Within r2SCAN, a pair made of magnesium-site gallium and magnesium-site titanium in MgO (charge-state-specific ground-state geometry) (remark: the supercell may bias an open shell's anisotropy; not checked against measurements) is found to have a (dE_f/dε_∥)_min over orientations, (001) biaxial strain, tension positive, q = -1, E$_{F}$ = E$_{VBM}$ of -236 meV/%, a max. slope of formation energy vs. (001) biaxial tensile strain across orientational variants of the defect, q = -1, E$_{F}$ = VBM of -204 meV/%, a strain derivative of the defect formation energy for uniaxial stress along [110] (tensile strain positive), charge state -1, E$_{F}$ at the VBM, minimum over defect orientations of -150 meV/% and a maximum strain derivative of the defect formation energy over orientations, uniaxial tension along [110], charge state -1, Fermi level at the VBM of -44 meV/%.

Within RPBE//r²SCAN+rVV10, the etch step *AsH + HF(g) → F (on 1 In) + *AsH-H (HF splitting its H-F bond; once the site has reacted with 1 HF) on bare InAs(110) (1.57 nm² cell) (remark: not checked against measurements) is found to have a pre-reaction adsorption energy (negative = favorable) of -0.67 eV.

an oxygen vacancy with H added, close to the interface between Al$_{2}$O$_{3}$ and 4H-SiC(0001) (0.8 Å into a-Al$_{2}$O$_{3}$ from interface 1, Al$_{2}$O$_{3}$/4H-SiC(0001) (Si face)) was studied in r2SCAN (remark: one site in one model; includes a wider rearrangement of the stack; not checked against measurements), where its reaction energy of defect passivation against molecular H$_{2}$, with the Fermi level half the band gap above the 4H-SiC valence band edge (positive if endothermic, negative if exothermic) equals -0.92 eV.

As on N's site next to interstitial Li in wurtzite GaN [P63mc] (in its lowest form at each charge) was studied in DD-r²SCAN (remark: the pair may not be bound; not checked against measurements), where its defect relaxation volume in charge state +2 at E$_{F}$ = E$_{VBM}$ equals 22.0 Å³, its ΔV$_{rel}$ (q = +2, E$_{F}$ = E$_{C}$) equals 34.0 Å³, its dE_f/dε_∥ ((001) biaxial strain, tension positive, charge state +2, E$_{F}$ = E$_{VBM}$) equals -463 meV/%, its strain derivative of the defect formation energy for uniaxial stress along [100] (tensile strain positive), charge state +2, E$_{F}$ at the VBM, minimum over defect orientations equals -179 meV/% and its maximum strain derivative of the defect formation energy over orientations, uniaxial tension along [100], charge state +2, Fermi level at the VBM equals -144 meV/%.

Within r2SCAN, a pair made of an yttrium vacancy and a hydrogen interstitial defect in cubic O$_{3}$Y$_{2}$ (charge -2, C1 symmetry, local vibrational mode: the highest of 3 found about its light atoms, mainly a stretch of O-H) is found to have a fractional contribution of the defect's hydrogen atom to the kinetic energy of the mode of 0.94, a mode kinetic energy fraction on O at 0.97 Å from the defect's H of 0.06 and an angle between ⟨111⟩ and the displacement of the defect H atom of 10 deg.

Within r²SCAN ΔSCF on r²SCAN+rVV10 geometries, a C atom (bonded to H and 2 C, and to Si of the surface) of intact adsorbed Ru(EtCp)2 on clean NiSi(010) surface (indexed in Pnma with b as the shortest axis) (0.44 nm⁻² coverage) (remark: its lab check passed, but had no case like this; the thin slab distorts; the surface is metastable, as it has a lower form; partly dissociated, with a bond stretched by over 18%) is found to have a C 1s core-level binding energy relative to E$_{F}$ (calibrated against one experimental peak) of 284.19 eV.

One H2 molecule in As$_{2}$Se$_{3}$ (amorphous) was studied in transition-state theory on r²SCAN on r²SCAN+rVV10 geometries (remark: not checked against measurements; a learned potential made the glass; uncertain by an order of magnitude or more; a real film may be far more permeable; in some cells a lower path may be missing, or the top is approximate, as no saddle converged), where its decadic logarithm of the gas permeability coefficient in mol/(m s Pa), low-concentration limit, 25 °C, median of 5 model cells equals -24.5, its decadic logarithm of the gas permeability coefficient in mol/(m s Pa), low-concentration limit, 200 °C, median of 5 model cells equals -20.1 and its decadic logarithm of the gas permeability coefficient in mol/(m s Pa), low-concentration limit, 400 °C, median of 5 model cells equals -17.8.

An O atom (neighbours Zn at 1.96 Å (which has 4 O), In at 2.06 Å (5 O), In at 2.09 Å (6 O); 2.58 Å from the defect) at an O vacancy with two H 4.3 Å away (charge 0; as two H on metals; the missing O was bonded to 4 In; the metals nearest to the vacant site are In at 2.2 Å, In at 2.7 Å, In at 2.7 Å, In at 2.9 Å and Zn at 3.0 Å) in indium zinc oxide (amorphous, 1 In per 2 Zn) was studied in LAK ΔSCF on r²SCAN geometries (remark: not checked against measurements; a learned potential made the glass; includes a lasting rearrangement of the glass), where its O 1s XPS binding energy shift vs. the mean over O atoms in the defect-free film equals -0.15 eV.

Within r²SCAN+rVV10, the reaction Al-O + HBr → Al-Br + H-O of one molecule with one Al-O bond in amorphous Al2SiO5 (at one 2.09 Å bond picked for a low transition state, with the attacked Al bonded to 5 O, and the leaving O to 1 Si and 2 Al at angles of 92° and 132° to the bond, with the molecule beside it, before it reacts) (remark: a learned potential made the glass) is found to have a distance of the departing oxygen atom from the attacked aluminum atom of 2.11 Å, a distance between the attacked Al and the Br of the molecule of 3.55 Å, a distance between the attacking molecule's bromine and the transferring hydrogen of 1.49 Å and a distance between the leaving O and the transferred H of 4.78 Å.

Nitrogen-site selenium in beta-N$_{4}$Si$_{3}$ [No. 176] (N position 2c on the triad axis, defect charge -1, n$_{defect}$ = 1 × 10²⁰ cm⁻³, carrier–phonon scattering omitted, orientation-averaged) was studied in PBEsol (partly with r²SCAN force constants) + T-matrix and Boltzmann transport (remark: the same calculation in r2SCAN missed its lab check on dopants that give free carriers; the defect's scattering is probably a little low; may not be converged in the phonon mesh; this method makes the pure crystal's conductivity far too high; a defect's relative effect may be much too large), where its κ$_{L}$ reduction at 300 K equals 62 %.

Silicon-site iron in 3C-CSi (3C polytype, charge 0, spin 2, about C3v symmetry, nucleus: Si with 4 C at 1.88 to 1.90 Å, 3.09 Å from the atom with the most spin, mean of 3 alike) was studied in HSE06 (remark: may be spin-contaminated; the isotropic part lacks core polarization), where its ²⁹Si A-tensor principal component of least magnitude equals -7.92 MHz, its intermediate-magnitude principal value of the ²⁹Si hyperfine tensor equals -8.41 MHz and its largest-magnitude principal value of the ²⁹Si hyperfine tensor equals -10.3 MHz.

The etch step (*O)2SiF2 + HF(g) + NH3(g) → (*O)SiF3 + *OH + NH3(g) (HF breaking the Si-O back bond, with NH3 as the proton's relay; once the site has reacted with 1 HF) on amorphous SiO$_{2}$ with a surface OH concentration of 4.1 × 10¹⁴ cm⁻² (starting geometry around one Si atom: Si-F bonds of 1.57 and 1.58 Å, Si-O bonds of 1.59 and 1.61 Å, in a cell of 1.45 nm²) was studied in r²SCAN+rVV10 (remark: not checked against measurements; a proton is already shared or passed in the adsorbed state; one patch of a glass that a learned potential made; one site of one small amorphous model; the surface is metastable, as it has a lower form), where its ΔE$_{co}$-ads of the two molecules prior to reaction (negative means binding) equals -1.84 eV.